hexagonal In3PAs2 [P63mc], neutral As vacancy defect (site 1 of 2), 36-atom cell, from the pure elements
functional: SevenNet-0 (machine-learned potential)
defect formation enthalpy ΔHf: 1.56 eV

orthorhombic BeCd4Te5(100) [Imm2], 4.4 Å film
functional: HSE06
⟨dNN⟩: 2.605 Å
vertical distance between the film's topmost and bottommost nuclei: 3.023 Å
smallest interatomic separation: 2.349 Å